Relaxed structures from a DFT study of atomic Br adsorbed on Al-terminated Al3Ta(110) precovered with 7.2 Br per nm²

They can include metastable forms and reference structures, such as a clean host or a free molecule. Learned potentials proposed many of the starting structures, and made any amorphous part.

A slab (Al66Br11Ta18), relaxed in rev-vdW-DF2 with the first 48 atoms held:
95
Lattice="10.8783 0 0 -2.7196 12.8247 0 0 0 25" pbc="T T F"
Al 1.36 2.138 6
Al 4.079 2.138 6
Al 6.799 2.138 6
Al 9.518 2.138 6
Al -1.36 6.412 6
Al 1.36 6.412 6
Al 4.079 6.412 6
Al 6.799 6.412 6
Al -1.36 10.687 6
Al 1.36 10.687 6
Al 4.079 10.687 6
Al 6.799 10.687 6
Al 0 0 7.36
Ta 2.72 0 7.36
Al 5.439 0 7.36
Ta 8.159 0 7.36
Ta 0 4.275 7.36
Al 2.72 4.275 7.36
Ta 5.439 4.275 7.36
Al 8.159 4.275 7.36
Al 0 8.55 7.36
Ta 2.72 8.55 7.36
Al 5.439 8.55 7.36
Ta 8.159 8.55 7.36
Al 1.36 2.138 8.72
Al 4.079 2.138 8.72
Al 6.799 2.138 8.72
Al 9.518 2.138 8.72
Al -1.36 6.412 8.72
Al 1.36 6.412 8.72
Al 4.079 6.412 8.72
Al 6.799 6.412 8.72
Al -1.36 10.687 8.72
Al 1.36 10.687 8.72
Al 4.079 10.687 8.72
Al 6.799 10.687 8.72
Ta 0 0 10.079
Al 2.72 0 10.079
Ta 5.439 0 10.079
Al 8.159 0 10.079
Al 0 4.275 10.079
Ta 2.72 4.275 10.079
Al 5.439 4.275 10.079
Ta 8.159 4.275 10.079
Ta 0 8.55 10.079
Al 2.72 8.55 10.079
Ta 5.439 8.55 10.079
Al 8.159 8.55 10.079
Al 4.079 2.137 11.403
Al 6.802 2.111 11.387
Al 9.519 2.137 11.441
Al 1.357 2.164 11.387
Al 1.375 6.402 11.419
Al 9.51 6.407 11.417
Al 4.064 10.697 11.419
Al 6.808 10.693 11.417
Al 4.091 6.357 11.593
Al 6.789 6.364 11.587
Al -1.35 10.736 11.587
Al 1.348 10.742 11.593
Ta 8.166 0.009 12.723
Ta 2.705 0.145 12.689
Ta 5.454 4.13 12.689
Ta -0.008 4.266 12.722
Al 0.003 0.018 12.909
Al 5.424 0.027 12.931
Al 2.735 4.247 12.931
Al 8.155 4.256 12.909
Ta 2.72 8.55 12.858
Al 5.439 8.537 12.912
Ta 8.159 8.55 12.853
Al 0.001 8.562 12.912
Al 6.804 2.119 14.088
Al 1.355 2.156 14.089
Al 1.33 6.325 14.091
Al 9.529 6.326 14.092
Al 4.11 10.773 14.091
Al 6.789 10.774 14.092
Al 4.08 2.137 14.192
Al 9.519 2.137 14.29
Br 5.464 5.406 15.037
Al 3.785 7.381 14.995
Al 7.081 7.408 14.998
Al -1.641 9.692 14.998
Al 1.654 9.718 14.995
Br -0.024 11.694 15.037
Br 0.366 1.82 16.286
Br 7.795 2.455 16.286
Br 2.276 6.005 16.439
Br 3.164 11.095 16.439
Br 4.081 2.137 16.549
Br 8.617 6.132 16.486
Br 7.701 10.968 16.486
Br 5.404 8.239 16.74
Br 0.036 8.861 16.74

A slab (Al66Br11Ta18), relaxed in rev-vdW-DF2 with the first 48 atoms held:
95
Lattice="10.8783 0 0 -2.7196 12.8247 0 0 0 25" pbc="T T F"
Al 1.36 2.138 6
Al 4.079 2.138 6
Al 6.799 2.138 6
Al 9.518 2.138 6
Al -1.36 6.412 6
Al 1.36 6.412 6
Al 4.079 6.412 6
Al 6.799 6.412 6
Al -1.36 10.687 6
Al 1.36 10.687 6
Al 4.079 10.687 6
Al 6.799 10.687 6
Al 0 0 7.36
Ta 2.72 0 7.36
Al 5.439 0 7.36
Ta 8.159 0 7.36
Ta 0 4.275 7.36
Al 2.72 4.275 7.36
Ta 5.439 4.275 7.36
Al 8.159 4.275 7.36
Al 0 8.55 7.36
Ta 2.72 8.55 7.36
Al 5.439 8.55 7.36
Ta 8.159 8.55 7.36
Al 1.36 2.138 8.72
Al 4.079 2.138 8.72
Al 6.799 2.138 8.72
Al 9.518 2.138 8.72
Al -1.36 6.412 8.72
Al 1.36 6.412 8.72
Al 4.079 6.412 8.72
Al 6.799 6.412 8.72
Al -1.36 10.687 8.72
Al 1.36 10.687 8.72
Al 4.079 10.687 8.72
Al 6.799 10.687 8.72
Ta 0 0 10.079
Al 2.72 0 10.079
Ta 5.439 0 10.079
Al 8.159 0 10.079
Al 0 4.275 10.079
Ta 2.72 4.275 10.079
Al 5.439 4.275 10.079
Ta 8.159 4.275 10.079
Ta 0 8.55 10.079
Al 2.72 8.55 10.079
Ta 5.439 8.55 10.079
Al 8.159 8.55 10.079
Al 4.068 2.141 11.416
Al 6.812 2.146 11.418
Al -1.357 6.445 11.423
Al 1.365 6.408 11.375
Al 4.076 6.38 11.421
Al 6.791 6.416 11.406
Al -1.352 10.682 11.417
Al 6.79 10.686 11.416
Al 1.348 2.182 11.586
Al 9.53 2.193 11.593
Al 1.365 10.626 11.594
Al 4.072 10.635 11.584
Ta 5.439 4.28 12.719
Ta 0.001 4.416 12.687
Ta 2.731 8.401 12.694
Ta 8.144 8.55 12.717
Al 0.001 0.007 12.91
Ta 8.162 0.003 12.854
Al 2.71 4.281 12.9
Al 8.166 4.31 12.943
Al 0.006 8.518 12.929
Al 5.425 8.525 12.916
Ta 0.001 12.82 12.852
Al 2.722 12.813 12.913
Al 4.099 2.224 14.092
Al 6.778 2.229 14.089
Al 1.348 6.399 14.078
Al 6.824 6.427 14.114
Al -1.381 10.59 14.093
Al 6.811 10.595 14.089
Al 4.104 6.365 14.247
Al 9.504 6.436 14.213
Al 1.653 1.135 14.998
Al 9.239 1.171 14.991
Br 0.025 3.142 15.035
Br 2.738 9.691 15.032
Al 1.075 11.674 14.999
Al 4.377 11.698 15.007
Br 2.407 6.042 16.249
Br 5.857 6.669 16.311
Br 7.727 2.53 16.448
Br 3.187 2.423 16.478
Br -0.427 10.331 16.459
Br 5.89 10.392 16.479
Br -1.282 6.49 16.563
Br 0.005 0.309 16.739
Br 2.734 12.522 16.744

A slab (Al66Br11Ta18), relaxed in rev-vdW-DF2 with the first 48 atoms held:
95
Lattice="10.8783 0 0 -2.7196 12.8247 0 0 0 25" pbc="T T F"
Al 1.36 2.138 6
Al 4.079 2.138 6
Al 6.799 2.138 6
Al 9.518 2.138 6
Al -1.36 6.412 6
Al 1.36 6.412 6
Al 4.079 6.412 6
Al 6.799 6.412 6
Al -1.36 10.687 6
Al 1.36 10.687 6
Al 4.079 10.687 6
Al 6.799 10.687 6
Al 0 0 7.36
Ta 2.72 0 7.36
Al 5.439 0 7.36
Ta 8.159 0 7.36
Ta 0 4.275 7.36
Al 2.72 4.275 7.36
Ta 5.439 4.275 7.36
Al 8.159 4.275 7.36
Al 0 8.55 7.36
Ta 2.72 8.55 7.36
Al 5.439 8.55 7.36
Ta 8.159 8.55 7.36
Al 1.36 2.138 8.72
Al 4.079 2.138 8.72
Al 6.799 2.138 8.72
Al 9.518 2.138 8.72
Al -1.36 6.412 8.72
Al 1.36 6.412 8.72
Al 4.079 6.412 8.72
Al 6.799 6.412 8.72
Al -1.36 10.687 8.72
Al 1.36 10.687 8.72
Al 4.079 10.687 8.72
Al 6.799 10.687 8.72
Ta 0 0 10.079
Al 2.72 0 10.079
Ta 5.439 0 10.079
Al 8.159 0 10.079
Al 0 4.275 10.079
Ta 2.72 4.275 10.079
Al 5.439 4.275 10.079
Ta 8.159 4.275 10.079
Ta 0 8.55 10.079
Al 2.72 8.55 10.079
Ta 5.439 8.55 10.079
Al 8.159 8.55 10.079
Al 4.085 2.133 11.374
Al 6.795 2.105 11.422
Al 9.51 2.141 11.407
Al 1.363 2.171 11.422
Al 1.367 6.407 11.418
Al 9.51 6.411 11.417
Al 4.068 10.691 11.417
Al 6.811 10.697 11.419
Al 4.084 6.351 11.594
Al 6.793 6.36 11.583
Al -1.349 10.743 11.593
Al 1.348 10.733 11.586
Ta 8.158 0.005 12.719
Ta 2.72 0.141 12.687
Ta 5.45 4.126 12.694
Ta -0.014 4.275 12.718
Al 0.007 0.036 12.944
Al 5.429 0.008 12.899
Al 2.727 4.243 12.929
Al 8.144 4.25 12.917
Ta 2.72 8.545 12.852
Al 5.441 8.538 12.913
Al 0.001 8.557 12.91
Ta 8.162 8.553 12.854
Al 4.067 2.124 14.077
Al 9.542 2.151 14.116
Al 1.338 6.314 14.094
Al 9.531 6.32 14.089
Al 4.098 10.776 14.092
Al 6.778 10.78 14.089
Al 6.823 2.091 14.247
Al 1.345 2.16 14.213
Br 5.457 5.415 15.031
Al 3.793 7.398 14.998
Al 7.098 7.421 15.006
Al -1.64 9.721 14.991
Al 1.653 9.685 14.998
Br 0.025 11.691 15.035
Br 5.125 1.77 16.249
Br 8.577 2.397 16.312
Br 7.727 11.079 16.448
Br 2.292 6.056 16.459
Br 8.61 6.116 16.479
Br 3.186 10.973 16.478
Br 1.441 2.214 16.562
Br 5.453 8.246 16.74
Br 0.005 8.86 16.738

A slab (Al66Br11Ta18), relaxed in rev-vdW-DF2 with the first 48 atoms held:
95
Lattice="10.8783 0 0 -2.7196 12.8247 0 0 0 25" pbc="T T F"
Al 1.36 2.138 6
Al 4.079 2.138 6
Al 6.799 2.138 6
Al 9.518 2.138 6
Al -1.36 6.412 6
Al 1.36 6.412 6
Al 4.079 6.412 6
Al 6.799 6.412 6
Al -1.36 10.687 6
Al 1.36 10.687 6
Al 4.079 10.687 6
Al 6.799 10.687 6
Al 0 0 7.36
Ta 2.72 0 7.36
Al 5.439 0 7.36
Ta 8.159 0 7.36
Ta 0 4.275 7.36
Al 2.72 4.275 7.36
Ta 5.439 4.275 7.36
Al 8.159 4.275 7.36
Al 0 8.55 7.36
Ta 2.72 8.55 7.36
Al 5.439 8.55 7.36
Ta 8.159 8.55 7.36
Al 1.36 2.138 8.72
Al 4.079 2.138 8.72
Al 6.799 2.138 8.72
Al 9.518 2.138 8.72
Al -1.36 6.412 8.72
Al 1.36 6.412 8.72
Al 4.079 6.412 8.72
Al 6.799 6.412 8.72
Al -1.36 10.687 8.72
Al 1.36 10.687 8.72
Al 4.079 10.687 8.72
Al 6.799 10.687 8.72
Ta 0 0 10.079
Al 2.72 0 10.079
Ta 5.439 0 10.079
Al 8.159 0 10.079
Al 0 4.275 10.079
Ta 2.72 4.275 10.079
Al 5.439 4.275 10.079
Ta 8.159 4.275 10.079
Ta 0 8.55 10.079
Al 2.72 8.55 10.079
Ta 5.439 8.55 10.079
Al 8.159 8.55 10.079
Al 4.064 2.147 11.419
Al 6.808 2.143 11.417
Al -1.363 6.439 11.387
Al 1.36 6.412 11.403
Al 4.083 6.386 11.387
Al 6.799 6.412 11.441
Al -1.344 10.677 11.419
Al 6.79 10.682 11.417
Al 1.348 2.192 11.593
Al 9.529 2.186 11.587
Al 1.372 10.632 11.593
Al 4.069 10.639 11.587
Ta 5.447 4.284 12.723
Ta -0.014 4.42 12.689
Ta 2.734 8.405 12.689
Ta 8.151 8.541 12.722
Al 0.001 0.012 12.912
Ta 2.72 0 12.858
Ta 8.159 0 12.853
Al 2.704 4.302 12.931
Al 8.162 4.293 12.909
Al 0.015 8.522 12.931
Al 5.436 8.531 12.909
Al 2.719 12.812 12.912
Al 4.11 2.224 14.091
Al 6.789 2.224 14.092
Al -1.364 6.431 14.088
Al 4.085 6.394 14.088
Al -1.39 10.601 14.091
Al 6.81 10.601 14.092
Al 1.36 6.412 14.192
Al 6.799 6.412 14.29
Al 9.237 1.142 14.998
Al 1.654 1.169 14.995
Br -0.024 3.144 15.037
Br 2.744 9.681 15.037
Al 1.066 11.656 14.995
Al 4.361 11.683 14.998
Br 8.525 6.096 16.286
Br 5.075 6.73 16.286
Br 3.164 2.545 16.439
Br -0.444 10.28 16.439
Br 7.701 2.418 16.486
Br 1.362 6.411 16.549
Br 5.898 10.407 16.486
Br 0.036 0.311 16.74
Br 2.685 12.514 16.74

A slab (Al66Br11Ta18), relaxed in rev-vdW-DF2 with the first 48 atoms held:
95
Lattice="10.8783 0 0 -2.7196 12.8247 0 0 0 25" pbc="T T F"
Al 1.36 2.138 6
Al 4.079 2.138 6
Al 6.799 2.138 6
Al 9.518 2.138 6
Al -1.36 6.412 6
Al 1.36 6.412 6
Al 4.079 6.412 6
Al 6.799 6.412 6
Al -1.36 10.687 6
Al 1.36 10.687 6
Al 4.079 10.687 6
Al 6.799 10.687 6
Al 0 0 7.36
Ta 2.72 0 7.36
Al 5.439 0 7.36
Ta 8.159 0 7.36
Ta 0 4.275 7.36
Al 2.72 4.275 7.36
Ta 5.439 4.275 7.36
Al 8.159 4.275 7.36
Al 0 8.55 7.36
Ta 2.72 8.55 7.36
Al 5.439 8.55 7.36
Ta 8.159 8.55 7.36
Al 1.36 2.138 8.72
Al 4.079 2.138 8.72
Al 6.799 2.138 8.72
Al 9.518 2.138 8.72
Al -1.36 6.412 8.72
Al 1.36 6.412 8.72
Al 4.079 6.412 8.72
Al 6.799 6.412 8.72
Al -1.36 10.687 8.72
Al 1.36 10.687 8.72
Al 4.079 10.687 8.72
Al 6.799 10.687 8.72
Ta 0 0 10.079
Al 2.72 0 10.079
Ta 5.439 0 10.079
Al 8.159 0 10.079
Al 0 4.275 10.079
Ta 2.72 4.275 10.079
Al 5.439 4.275 10.079
Ta 8.159 4.275 10.079
Ta 0 8.55 10.079
Al 2.72 8.55 10.079
Ta 5.439 8.55 10.079
Al 8.159 8.55 10.079
Al 4.064 2.147 11.419
Al 6.808 2.143 11.417
Al -1.363 6.439 11.387
Al 1.36 6.412 11.403
Al 4.083 6.386 11.387
Al 6.799 6.412 11.441
Al -1.344 10.677 11.419
Al 6.79 10.682 11.417
Al 1.348 2.192 11.593
Al 9.529 2.186 11.587
Al 1.372 10.632 11.593
Al 4.069 10.639 11.587
Ta 5.447 4.284 12.723
Ta -0.014 4.42 12.689
Ta 2.734 8.405 12.689
Ta 8.151 8.541 12.722
Al 0.001 0.012 12.912
Ta 2.72 0 12.858
Ta 8.159 0 12.853
Al 2.704 4.302 12.931
Al 8.162 4.293 12.909
Al 0.015 8.522 12.931
Al 5.436 8.531 12.909
Al 2.719 12.812 12.912
Al 4.11 2.224 14.091
Al 6.789 2.224 14.092
Al -1.364 6.431 14.088
Al 4.085 6.394 14.089
Al -1.39 10.6 14.091
Al 6.809 10.601 14.092
Al 1.36 6.412 14.192
Al 6.799 6.412 14.29
Al 9.237 1.142 14.998
Al 1.654 1.168 14.995
Br -0.024 3.144 15.037
Br 2.744 9.681 15.037
Al 1.066 11.656 14.995
Al 4.361 11.683 14.998
Br 8.525 6.096 16.286
Br 5.075 6.73 16.286
Br 3.164 2.545 16.439
Br -0.444 10.279 16.439
Br 7.701 2.418 16.486
Br 1.362 6.412 16.549
Br 5.898 10.407 16.486
Br 0.036 0.31 16.74
Br 2.685 12.514 16.74

A slab (Al66Br11Ta18), relaxed in rev-vdW-DF2 with the first 48 atoms held:
95
Lattice="10.8783 0 0 -2.7196 12.8247 0 0 0 25" pbc="T T F"
Al 1.36 2.138 6
Al 4.079 2.138 6
Al 6.799 2.138 6
Al 9.518 2.138 6
Al -1.36 6.412 6
Al 1.36 6.412 6
Al 4.079 6.412 6
Al 6.799 6.412 6
Al -1.36 10.687 6
Al 1.36 10.687 6
Al 4.079 10.687 6
Al 6.799 10.687 6
Al 0 0 7.36
Ta 2.72 0 7.36
Al 5.439 0 7.36
Ta 8.159 0 7.36
Ta 0 4.275 7.36
Al 2.72 4.275 7.36
Ta 5.439 4.275 7.36
Al 8.159 4.275 7.36
Al 0 8.55 7.36
Ta 2.72 8.55 7.36
Al 5.439 8.55 7.36
Ta 8.159 8.55 7.36
Al 1.36 2.138 8.72
Al 4.079 2.138 8.72
Al 6.799 2.138 8.72
Al 9.518 2.138 8.72
Al -1.36 6.412 8.72
Al 1.36 6.412 8.72
Al 4.079 6.412 8.72
Al 6.799 6.412 8.72
Al -1.36 10.687 8.72
Al 1.36 10.687 8.72
Al 4.079 10.687 8.72
Al 6.799 10.687 8.72
Ta 0 0 10.079
Al 2.72 0 10.079
Ta 5.439 0 10.079
Al 8.159 0 10.079
Al 0 4.275 10.079
Ta 2.72 4.275 10.079
Al 5.439 4.275 10.079
Ta 8.159 4.275 10.079
Ta 0 8.55 10.079
Al 2.72 8.55 10.079
Ta 5.439 8.55 10.079
Al 8.159 8.55 10.079
Al 4.068 2.14 11.417
Al 6.811 2.146 11.418
Al -1.357 6.445 11.422
Al 1.365 6.409 11.374
Al 4.076 6.38 11.421
Al 6.791 6.416 11.407
Al -1.352 10.682 11.417
Al 6.79 10.686 11.416
Al 1.348 2.182 11.586
Al 9.529 2.193 11.593
Al 1.365 10.627 11.593
Al 4.073 10.636 11.584
Ta 5.439 4.28 12.719
Ta 0.001 4.416 12.687
Ta 2.731 8.402 12.694
Ta 8.144 8.55 12.717
Al 0.001 0.008 12.91
Ta 8.162 0.004 12.854
Al 2.709 4.282 12.899
Al 8.166 4.311 12.943
Al 0.008 8.518 12.929
Al 5.425 8.525 12.916
Ta 0.001 12.82 12.852
Al 2.721 12.813 12.913
Al 4.098 2.223 14.092
Al 6.778 2.229 14.088
Al 1.348 6.399 14.077
Al 6.823 6.426 14.115
Al -1.38 10.59 14.093
Al 6.811 10.597 14.088
Al 4.104 6.366 14.246
Al 9.504 6.435 14.212
Al 1.652 1.137 14.997
Al 9.238 1.171 14.991
Br 0.024 3.142 15.035
Br 2.737 9.692 15.031
Al 1.075 11.675 14.999
Al 4.377 11.697 15.006
Br 2.406 6.047 16.249
Br 5.858 6.67 16.311
Br 7.726 2.527 16.449
Br 3.186 2.423 16.478
Br -0.426 10.332 16.459
Br 5.89 10.393 16.479
Br -1.279 6.496 16.561
Br 0.006 0.309 16.738
Br 2.734 12.523 16.743

A slab (Al66Br11Ta18), relaxed in rev-vdW-DF2 with the first 48 atoms held:
95
Lattice="10.8783 0 0 -2.7196 12.8247 0 0 0 25" pbc="T T F"
Al 1.36 2.138 6
Al 4.079 2.138 6
Al 6.799 2.138 6
Al 9.518 2.138 6
Al -1.36 6.412 6
Al 1.36 6.412 6
Al 4.079 6.412 6
Al 6.799 6.412 6
Al -1.36 10.687 6
Al 1.36 10.687 6
Al 4.079 10.687 6
Al 6.799 10.687 6
Al 0 0 7.36
Ta 2.72 0 7.36
Al 5.439 0 7.36
Ta 8.159 0 7.36
Ta 0 4.275 7.36
Al 2.72 4.275 7.36
Ta 5.439 4.275 7.36
Al 8.159 4.275 7.36
Al 0 8.55 7.36
Ta 2.72 8.55 7.36
Al 5.439 8.55 7.36
Ta 8.159 8.55 7.36
Al 1.36 2.138 8.72
Al 4.079 2.138 8.72
Al 6.799 2.138 8.72
Al 9.518 2.138 8.72
Al -1.36 6.412 8.72
Al 1.36 6.412 8.72
Al 4.079 6.412 8.72
Al 6.799 6.412 8.72
Al -1.36 10.687 8.72
Al 1.36 10.687 8.72
Al 4.079 10.687 8.72
Al 6.799 10.687 8.72
Ta 0 0 10.079
Al 2.72 0 10.079
Ta 5.439 0 10.079
Al 8.159 0 10.079
Al 0 4.275 10.079
Ta 2.72 4.275 10.079
Al 5.439 4.275 10.079
Ta 8.159 4.275 10.079
Ta 0 8.55 10.079
Al 2.72 8.55 10.079
Ta 5.439 8.55 10.079
Al 8.159 8.55 10.079
Al 4.072 2.143 11.417
Al 6.808 2.139 11.416
Al -1.356 6.445 11.421
Al 1.354 6.417 11.375
Al 4.076 6.379 11.423
Al 6.807 6.409 11.406
Al -1.348 10.684 11.417
Al 6.786 10.678 11.418
Al 1.355 2.198 11.593
Al 9.525 2.19 11.583
Al 1.371 10.642 11.586
Al 4.068 10.632 11.593
Ta 5.454 4.275 12.717
Ta -0.011 4.423 12.694
Ta 2.718 8.408 12.687
Ta 8.159 8.545 12.719
Al -0.002 0.012 12.912
Ta 2.719 0.005 12.852
Al 2.713 4.307 12.928
Al 8.173 4.3 12.916
Al 0.009 8.543 12.899
Al 5.432 8.514 12.944
Al 2.718 12.818 12.91
Ta 5.436 12.821 12.854
Al 4.101 2.235 14.093
Al 6.787 2.23 14.089
Al 1.372 6.426 14.078
Al 6.775 6.398 14.116
Al -1.379 10.6 14.092
Al 6.82 10.595 14.089
Al 4.095 6.389 14.213
Al 9.494 6.46 14.245
Al 9.221 1.127 15.007
Al 1.645 1.15 14.999
Br -0.018 3.134 15.031
Br 2.695 9.682 15.035
Al 1.067 11.689 14.998
Al 4.359 11.654 14.991
Br 0.306 6.782 16.247
Br 7.731 6.159 16.315
Br 5.87 10.295 16.448
Br 7.708 2.433 16.479
Br 3.147 2.494 16.459
Br -0.467 10.402 16.478
Br 3.996 6.333 16.563
Br -0.014 0.303 16.743
Br 2.714 12.515 16.739

A slab (Al66Br11Ta18), relaxed in rev-vdW-DF2 with the first 48 atoms held:
95
Lattice="10.8783 0 0 -2.7196 12.8247 0 0 0 25" pbc="T T F"
Al 1.36 2.138 6
Al 4.079 2.138 6
Al 6.799 2.138 6
Al 9.518 2.138 6
Al -1.36 6.412 6
Al 1.36 6.412 6
Al 4.079 6.412 6
Al 6.799 6.412 6
Al -1.36 10.687 6
Al 1.36 10.687 6
Al 4.079 10.687 6
Al 6.799 10.687 6
Al 0 0 7.36
Ta 2.72 0 7.36
Al 5.439 0 7.36
Ta 8.159 0 7.36
Ta 0 4.275 7.36
Al 2.72 4.275 7.36
Ta 5.439 4.275 7.36
Al 8.159 4.275 7.36
Al 0 8.55 7.36
Ta 2.72 8.55 7.36
Al 5.439 8.55 7.36
Ta 8.159 8.55 7.36
Al 1.36 2.138 8.72
Al 4.079 2.138 8.72
Al 6.799 2.138 8.72
Al 9.518 2.138 8.72
Al -1.36 6.412 8.72
Al 1.36 6.412 8.72
Al 4.079 6.412 8.72
Al 6.799 6.412 8.72
Al -1.36 10.687 8.72
Al 1.36 10.687 8.72
Al 4.079 10.687 8.72
Al 6.799 10.687 8.72
Ta 0 0 10.079
Al 2.72 0 10.079
Ta 5.439 0 10.079
Al 8.159 0 10.079
Al 0 4.275 10.079
Ta 2.72 4.275 10.079
Al 5.439 4.275 10.079
Ta 8.159 4.275 10.079
Ta 0 8.55 10.079
Al 2.72 8.55 10.079
Ta 5.439 8.55 10.079
Al 8.159 8.55 10.079
Al 4.068 2.141 11.416
Al 6.812 2.146 11.418
Al -1.357 6.446 11.423
Al 1.365 6.408 11.375
Al 4.076 6.38 11.421
Al 6.791 6.416 11.406
Al -1.352 10.682 11.417
Al 6.79 10.686 11.416
Al 1.348 2.182 11.586
Al 9.53 2.193 11.593
Al 1.365 10.626 11.594
Al 4.072 10.635 11.584
Ta 5.44 4.28 12.719
Ta 0.001 4.417 12.687
Ta 2.731 8.401 12.694
Ta 8.144 8.55 12.717
Al 0.002 0.007 12.91
Ta 8.163 0.003 12.854
Al 2.711 4.281 12.9
Al 8.166 4.31 12.943
Al 0.006 8.518 12.929
Al 5.426 8.525 12.916
Ta 0.001 12.82 12.852
Al 2.722 12.813 12.913
Al 4.099 2.224 14.092
Al 6.778 2.228 14.089
Al 1.349 6.399 14.078
Al 6.824 6.427 14.114
Al -1.38 10.59 14.093
Al 6.812 10.595 14.089
Al 4.105 6.364 14.245
Al 9.504 6.437 14.213
Al 1.652 1.135 14.998
Al 9.239 1.171 14.991
Br 0.025 3.142 15.035
Br 2.738 9.691 15.032
Al 1.075 11.675 14.999
Al 4.377 11.698 15.007
Br 2.414 6.042 16.247
Br 5.867 6.667 16.314
Br 7.728 2.53 16.448
Br 3.187 2.422 16.478
Br -0.427 10.332 16.459
Br 5.891 10.392 16.479
Br -1.274 6.495 16.563
Br 0.005 0.309 16.739
Br 2.735 12.523 16.744

A slab (Al66Br11Ta18), relaxed in rev-vdW-DF2 with the first 48 atoms held:
95
Lattice="10.8783 0 0 -2.7196 12.8247 0 0 0 25" pbc="T T F"
Al 1.36 2.138 6
Al 4.079 2.138 6
Al 6.799 2.138 6
Al 9.518 2.138 6
Al -1.36 6.412 6
Al 1.36 6.412 6
Al 4.079 6.412 6
Al 6.799 6.412 6
Al -1.36 10.687 6
Al 1.36 10.687 6
Al 4.079 10.687 6
Al 6.799 10.687 6
Al 0 0 7.36
Ta 2.72 0 7.36
Al 5.439 0 7.36
Ta 8.159 0 7.36
Ta 0 4.275 7.36
Al 2.72 4.275 7.36
Ta 5.439 4.275 7.36
Al 8.159 4.275 7.36
Al 0 8.55 7.36
Ta 2.72 8.55 7.36
Al 5.439 8.55 7.36
Ta 8.159 8.55 7.36
Al 1.36 2.138 8.72
Al 4.079 2.138 8.72
Al 6.799 2.138 8.72
Al 9.518 2.138 8.72
Al -1.36 6.412 8.72
Al 1.36 6.412 8.72
Al 4.079 6.412 8.72
Al 6.799 6.412 8.72
Al -1.36 10.687 8.72
Al 1.36 10.687 8.72
Al 4.079 10.687 8.72
Al 6.799 10.687 8.72
Ta 0 0 10.079
Al 2.72 0 10.079
Ta 5.439 0 10.079
Al 8.159 0 10.079
Al 0 4.275 10.079
Ta 2.72 4.275 10.079
Al 5.439 4.275 10.079
Ta 8.159 4.275 10.079
Ta 0 8.55 10.079
Al 2.72 8.55 10.079
Ta 5.439 8.55 10.079
Al 8.159 8.55 10.079
Al 4.079 2.137 11.4
Al 6.789 2.102 11.395
Al 9.519 2.137 11.44
Al 1.37 2.173 11.395
Al 1.369 6.412 11.415
Al 9.511 6.409 11.418
Al 4.07 10.688 11.415
Al 6.806 10.691 11.418
Al 4.088 6.363 11.58
Al 6.795 6.351 11.597
Al -1.356 10.749 11.596
Al 1.351 10.737 11.58
Ta 2.72 0.147 12.692
Ta 5.438 4.128 12.692
Ta 0.003 4.278 12.717
Ta 5.436 12.821 12.717
Ta 2.719 8.55 12.847
Al 0.001 0.039 12.94
Al 5.421 0.013 12.905
Al 8.158 4.235 12.941
Al 2.738 4.261 12.905
Al 5.441 8.541 12.91
Ta 8.159 8.55 12.856
Al -0.002 8.559 12.91
Al 6.84 2.095 14.101
Al 1.318 2.18 14.101
Al -1.337 6.316 14.091
Al 1.351 6.32 14.089
Al 4.088 10.779 14.089
Al 6.776 10.783 14.091
Al 4.079 2.138 14.218
Al 9.519 2.139 14.238
Br 5.427 5.418 15.028
Al 3.797 7.426 14.998
Al 7.095 7.397 15
Al -1.657 9.703 15
Al 1.642 9.673 14.999
Br 0.012 11.681 15.028
Br 5.796 1.79 16.268
Br 2.367 2.486 16.266
Br 8.591 6.026 16.45
Br 7.726 11.072 16.45
Br 2.28 6.154 16.488
Br 3.159 10.946 16.488
Br 9.52 2.138 16.585
Br 5.472 8.249 16.741
Br -0.033 8.85 16.741

A slab (Al66Br10Ta18), relaxed in rev-vdW-DF2 with the first 48 atoms held:
94
Lattice="10.8783 0 0 -2.7196 12.8247 0 0 0 25" pbc="T T F"
Al 1.36 2.138 6
Al 4.079 2.138 6
Al 6.799 2.138 6
Al 9.518 2.138 6
Al -1.36 6.412 6
Al 1.36 6.412 6
Al 4.079 6.412 6
Al 6.799 6.412 6
Al -1.36 10.687 6
Al 1.36 10.687 6
Al 4.079 10.687 6
Al 6.799 10.687 6
Al 0 0 7.36
Ta 2.72 0 7.36
Al 5.439 0 7.36
Ta 8.159 0 7.36
Ta 0 4.275 7.36
Al 2.72 4.275 7.36
Ta 5.439 4.275 7.36
Al 8.159 4.275 7.36
Al 0 8.55 7.36
Ta 2.72 8.55 7.36
Al 5.439 8.55 7.36
Ta 8.159 8.55 7.36
Al 1.36 2.138 8.72
Al 4.079 2.138 8.72
Al 6.799 2.138 8.72
Al 9.518 2.138 8.72
Al -1.36 6.412 8.72
Al 1.36 6.412 8.72
Al 4.079 6.412 8.72
Al 6.799 6.412 8.72
Al -1.36 10.687 8.72
Al 1.36 10.687 8.72
Al 4.079 10.687 8.72
Al 6.799 10.687 8.72
Ta 0 0 10.079
Al 2.72 0 10.079
Ta 5.439 0 10.079
Al 8.159 0 10.079
Al 0 4.275 10.079
Ta 2.72 4.275 10.079
Al 5.439 4.275 10.079
Ta 8.159 4.275 10.079
Ta 0 8.55 10.079
Al 2.72 8.55 10.079
Ta 5.439 8.55 10.079
Al 8.159 8.55 10.079
Al 4.082 2.144 11.383
Al 6.795 2.116 11.394
Al 9.517 2.146 11.416
Al 1.363 2.175 11.406
Al 1.371 6.41 11.415
Al 9.51 6.41 11.415
Al 4.069 10.689 11.413
Al 6.808 10.688 11.412
Al 4.093 6.361 11.585
Al 6.79 6.359 11.587
Al -1.352 10.738 11.584
Al 1.348 10.735 11.581
Ta 8.166 0 12.708
Ta 2.714 0.14 12.681
Ta 5.448 4.133 12.721
Ta -0.003 4.28 12.75
Al 0.007 0 12.949
Al 2.732 4.266 12.904
Al 8.156 4.251 12.912
Ta 2.72 8.547 12.856
Al 5.44 8.541 12.907
Ta 8.159 8.547 12.857
Al -0.001 8.565 12.912
Al 2.71 12.813 12.928
Al 4.076 2.127 14.089
Al 6.825 2.095 14.098
Al 9.529 2.13 14.134
Al 1.34 2.16 14.122
Al 1.343 6.334 14.096
Al 9.531 6.33 14.094
Al 4.112 10.771 14.087
Al 6.779 10.774 14.083
Al 3.789 7.422 15.004
Al 7.087 7.412 15
Al -1.654 9.704 14.995
Al 1.653 9.708 14.991
Br -0.005 11.678 15.015
Br 5.439 5.419 15.07
Br 8.139 2.272 16.292
Br 2.753 2.379 16.273
Br 2.262 6.124 16.487
Br 8.612 6.109 16.483
Br 3.158 11.089 16.455
Br 7.72 11.076 16.466
Br 5.44 8.281 16.739
Br -0.001 8.882 16.747
